First-principles data

Calculations on a film of AuIr on a-ZrO2 with r²SCAN (remark: a learned potential made the glass; this method failed a lab check: effective work function on HfO₂) yield an effective metal work function of 4.73 eV.
Calculations on an IrSi/GaAs(100) stack with r2SCAN with HSE06 band edges (remark: this method failed a lab check: a barrier's change between two contacts on one III–V crystal; this method failed a lab check: a barrier's change between two nitrides or other such compounds on Si or Ge) yield an electron injection barrier of 0.694 eV and a hole injection barrier of 0.532 eV.
With r2SCAN+rVV10 with HSE06 band edges, we obtain for C2/c Ba2ZnO3(001) on I4/mmm Rb2HgO2(001) a valence band step from Rb2HgO2 to Ba2ZnO3 of 0.662 eV and a conduction band step from Rb2HgO2 to Ba2ZnO3 of 1.74 eV.
Calculations on 1L-InSe on a 1T-TaSe2 electrode with r2SCAN+rVV10 with HSE06 band edges (remark: this method failed a lab check: a barrier's change between two contacts, against spectra) yield an electron injection barrier of 0.760 eV and a hole injection barrier of 1.65 eV.
Calculations on cubic Mg2Si(110)/zinc-blende BN(110) with r2SCAN+rVV10 yield an ideal work of separation (W_sep) of 0.796 J m-2, a shortest nearest-neighbor distance across the interface of 2.14 Å and an interface dipole of -1.13 eV.
With r2SCAN with HSE06 band edges, we obtain for Re3Zr on amorphous SiO2 (remark: a learned potential made the glass; doubtful) a hole injection barrier of 5.42 eV.
Calculations on a ScSi/ZnS(001) stack with r2SCAN with HSE06 band edges (remark: this method failed a lab check: a barrier's change between two contacts on one III–V crystal; this method failed a lab check: a barrier's change between two nitrides or other such compounds on Si or Ge) yield an electron injection barrier of 1.09 eV and a hole injection barrier of 2.27 eV.
With HSE06 with spin-orbit coupling where it matters, averaged at 300 K, over all directions, we obtain for ordered CdTe0.25S0.75 in R3m an average hole effective mass (HSE06) of 0.35 m₀.
Calculations on the face-centered cubic Al(100)/low-temperature CrI3(0001) contact with r2SCAN+rVV10 with HSE06 band edges (remark: this method failed a lab check: a barrier's change between two metals on one substrate) yield an electron injection barrier of 0.444 eV and a hole injection barrier of 1.03 eV.
Calculations on trigonal V6C5(10-12)/cubic BeS(110) with r2SCAN+rVV10 (remark: this method failed a lab check: work of separation) yield an ideal work of separation (W_sep) of 1.43 J m-2.
Calculations on P-3m1 Ni2In3(01-11) on P4mm BaTiO3(100) with r2SCAN+rVV10 with HSE06 band edges (remark: this method failed a lab check: a barrier's change between two metals on one substrate) yield an electron injection barrier of 0.122 eV and a hole injection barrier of 3.16 eV.
Calculations on LaOCl on ZrSeS with r2SCAN+rVV10 with HSE06 band edges yield a conduction band step from ZrSeS to LaOCl of 2.74 eV.
Calculations on the cubic RbH(100)/cubic Si(100) interface with r2SCAN+rVV10 with HSE06 band edges yield a valence band step from Si to RbH of -0.567 eV and a conduction band step from Si to RbH of 2.22 eV.
With r2SCAN+rVV10, we obtain for face-centered cubic Rh(111)/rhombohedral MnTiO3(0001) a shortest nearest-neighbor distance across the interface of 2.24 Å and an interface dipole of 1.87 eV.
Calculations on P4/nmm WO3(001) on Fm-3m LaN(100) with r2SCAN+rVV10 with HSE06 band edges yield a valence band step from LaN to WO3 of -1.92 eV and a conduction band step from LaN to WO3 of -0.894 eV.
With r2SCAN+rVV10 with HSE06 band edges, we obtain for the 3C-Ag(110)/rhombohedral KDyS2(10-14) contact (remark: this method failed a lab check: a barrier's change between two metals on one substrate; 4f levels left out) an electron injection barrier of 0.752 eV and a hole injection barrier of 2.41 eV.